* As3 B7 Sb4 (space group R3), -3.6% biaxial strain in the (0001) plane, other dimensions held: GGA-PBEsol (remark: doubtful: two programs disagree under PBEsol) energy relative to the unstrained cell 44.96 meV/atom
* Co2 W1 Zn1 (space group P4/mmm), -2.4% biaxial strain in the (001) plane: GGA-PBEsol (remark: doubtful) energy relative to the unstrained cell 13.83 meV/atom
* ε-Au3In, +2.25% biaxial strain in the (001) plane, other dimensions held: MACE-MPA-0 (machine-learned potential) energy relative to the unstrained cell 11.55 meV/atom, mean in-plane stress, positive in tension 4.001 GPa
* Cs2 F6 Na1 Zn1 (space group Fm-3m), -0.5% biaxial strain in the (111) plane: GGA-PBEsol energy relative to the unstrained cell 0.186 meV/atom, mean in-plane stress, positive in tension -0.379 GPa
* Ga5 Ru2 Sr1 (space group Immm), +4.5% shear strain between [010] and [100]: CHGNet 0.3.0 (machine-learned potential) (remark: doubtful: it relaxed to a cell whose proportions differ from the given one's by over 8%) energy relative to the unstrained cell 1.260 meV/atom, shear stress 0.477 GPa
* Al4 Ba2 Ga3 Ge1 (space group P-4m2), +4.5% biaxial strain in the (001) plane: PET-MAD-S 1.6 (machine-learned potential) energy relative to the unstrained cell 25.02 meV/atom, mean in-plane stress, positive in tension 3.703 GPa
* AlB2 (space group P6/mmm), +1% uniaxial strain along [11-20]: SevenNet-0 (machine-learned potential) energy relative to the unstrained cell 0.813 meV/atom, uniaxial stress, positive in tension 3.070 GPa
* Co4 Fe3 Pd1 (space group Pm), -0.75% biaxial strain in the (001) plane: PET-OMat-S (machine-learned potential) energy relative to the unstrained cell 0.476 meV/atom, mean in-plane stress, positive in tension -0.863 GPa
* MgZn2InGaO6 (space group Pm), +1.5% biaxial strain in the (001) plane: PET-OMat-S (machine-learned potential) energy relative to the unstrained cell 4.471 meV/atom, mean in-plane stress, positive in tension 3.782 GPa
* BeTe (space group F-43m), +4.5% shear strain between [110] and [001]: GGA-PBEsol energy relative to the unstrained cell 7.087 meV/atom, shear stress 2.287 GPa
* germanium diselenide (GeSe2) (space group I-42d), -0.5% biaxial strain in the (110) plane: MACE-MPA-0 (machine-learned potential) energy relative to the unstrained cell 0.134 meV/atom, mean in-plane stress, positive in tension -0.151 GPa
* C1 Cs1 F1 O3 Sr1 (space group P-6m2), -1% biaxial strain in the (11-20) plane: GGA-PBEsol energy relative to the unstrained cell 1.533 meV/atom, mean in-plane stress, positive in tension -0.973 GPa